Simulation summary

Q: What does r2SCAN meta-GGA give for Pt_Si + H near the Si<sub>4</sub>O<sub>5</sub>N<sub>2</sub>/Si(001) interface (3.4 Å from interface 1 on the Si side) (remark: one site in one model; not checked against measurements)?
A: The energy of the +1/0 charge transition level above the valence-band maximum of silicon is 0.08 eV and the energy of the 0/-1 charge transition level above the valence-band maximum of silicon is 0.41 eV.